Within mBJ, Sr2ZrTiO6 (Fm-3m, cubic) is found to have a theoretical Eg^dir of 3.464 eV.